First-principles data

amorphous InGaZnO4, O atom (bonded to 1 In, 1 Ga and 1 Zn; 2.64 Å from the defect) at an O vacancy holding one H (charge +1; as H on metal; the missing O was bonded to 1 In, 2 Ga and 1 Zn; nearest metals Ga at 1.9 Å, Zn at 2.1 Å, In at 2.3 Å, Ga at 2.5 Å and Ga at 2.9 Å) by DFT-r2SCAN (remark: not checked against measurements; a learned potential made the glass; without the cell's charged background, about 0.2 eV higher per unit of positive charge; with the core hole its sign may differ) → initial-state O 1s binding-energy shift (relative to its element's mean in the defect-free film) -0.17 eV, initial-state O 1s binding-energy shift (relative to the same atom without the defect) 0.10 eV